Formula  Space group  Method  Result
Ca2ZnSn  Fm-3m  DFT (r2SCAN)  total DOS at the Fermi energy calculated with SOC 0.17 per eV per atom
RuNb5Ta2  #55  DFT (r2SCAN)  total DOS at the Fermi energy calculated with SOC 0.88 per eV per atom; atomization energy per atom with SOC 6.77 eV/atom
InZnIr  #74  DFT (r2SCAN)  total DOS at the Fermi energy calculated with SOC 0.30 per eV per atom
Sn4Ca2Sr  #15  DFT (r2SCAN)  total DOS at the Fermi energy calculated with SOC 0.20 per eV per atom
NiHf6Si2  #189  DFT (r2SCAN)  total DOS at the Fermi energy calculated with SOC 0.72 per eV per atom; atomization energy per atom with SOC 6.13 eV/atom
TaTi2Sr3O9  #164  r2SCAN+U  total DOS at the Fermi energy calculated with SOC 0.16 per eV per atom
IrRhLa6  #163  DFT (r2SCAN)  total DOS at the Fermi energy calculated with SOC 1.16 per eV per atom; atomization energy per atom with SOC 4.78 eV/atom
Rb3Tl2S4  C2/c  r2SCAN+rVV10  total DOS at the Fermi energy calculated with SOC 0.38 per eV per atom
Y2RuAuGa4  Amm2  DFT (r2SCAN)  total DOS at the Fermi energy calculated with SOC 0.55 per eV per atom
TiPd9Sb2  P4/mmm  DFT (r2SCAN)  total DOS at the Fermi energy calculated with SOC 0.58 per eV per atom
Y2NiPtC  P4/mmm  DFT (r2SCAN)  total DOS at the Fermi energy calculated with SOC 0.48 per eV per atom; atomization energy per atom with SOC 5.82 eV/atom
GaIrRhSc  #47  DFT (r2SCAN)  total DOS at the Fermi energy calculated with SOC 0.13 per eV per atom
Au7Cr  #225  DFT (r2SCAN)  total DOS at the Fermi energy calculated with SOC 0.26 per eV per atom
TiHfAsP  #164  DFT (r2SCAN)  total DOS at the Fermi energy calculated with SOC 0.29 per eV per atom
CrTa12  #166  DFT (r2SCAN)  total DOS at the Fermi energy calculated with SOC 0.63 per eV per atom; atomization energy per atom with SOC 7.12 eV/atom
CuIr2Ni  #119  DFT (r2SCAN)  total DOS at the Fermi energy calculated with SOC 0.91 per eV per atom; atomization energy per atom with SOC 5.26 eV/atom